Simulation summary

GeHf₂O₆ [C222] by DFT (PBE) (remark: doubtful) => hole effective mass (harmonic mean over directions) 2.873 m_0
ordered Al₀.₇₅In₀.₂₅P [P4̄3m] by DFT (PBEsol) => hole effective mass (harmonic mean over directions) 0.357 m_0, Hill shear modulus 41.52 GPa, Hill Young's modulus EH 106.5 GPa, ΔE_mix vs. F4̄3m AlP and F4̄3m InP 8.662 meV per atom, Poisson's ratio (Hill) 0.282, Vickers hardness (empirical model) 6.270 GPa